First-principles data

crystal; space group; system; method; remark; substitution energy E_sub [eV]
Al5NbTi4; Cm; Pb substituting for Al (next to 6 Al, 2 Nb and 4 Ti), 1 of 15 replaced; r2SCAN; -; 1.48
D019 Mn3Ga; P63/mmc; Zr substituting for Mn, 1 in 18; r2SCAN; not the ground state; 1.14